Compound  Space group  System  Method  Remark  Calculated band gap [eV]
SnSi5C6  C222  -  DFT-HSE06  -  2.26
Zn5S4Te  I-4m2, No. 119  -  PBEsol+D3(BJ)  -  1.17
Bi3Sb2Te  P-3m1, No. 164  -  HSEsol  -  0.00
PbAs2O6  P-31m, No. 162  -  HSE06@PBE  -  3.39
Fr2MoOI5  I4mm  -3% uniaxial strain along [110]  DFT-r2SCAN  not the ground state  0.96
Sr2CP2ClBr  Cm, No. 8  -  DD-r2SCANH  -  2.88
BaGa  C2/m, No. 12  -  DFT-PBEsol  -  0.00
MgHg4Te5  I-4m2, No. 119  -  r2SCAN+D3(BJ)  doubtful: the gap is so narrow that the bands may be crossed or inverted  0.13
Mo3S5Se  R3, No. 146  same cell size and shape as Zr3S5Se  rVV10  -  0.33
CsBrF2  Pnnm, No. 58  under 8 GPa pressure  WC  -  3.18
ZrTi3N2  Imma, No. 74  -  DFT-HSE06  -  0.00
Al2GeS  I-42d, No. 122  -  DFT-HSE06  -  1.77
Sn5Ge4C3  Cm, No. 8  -  DFT-HSE06  -  0.00
CsH2N  Cm  +2% biaxial strain in the (100) plane, other dimensions held  DD-PBE0  -  4.89
GeSi9C2  Pmm2, No. 25  [100] axis strained uniaxially by +1.6%  DFT-r2SCAN  -  0.00
Nb4WMo  P-3m1  -  DFT-r2SCAN  -  0.00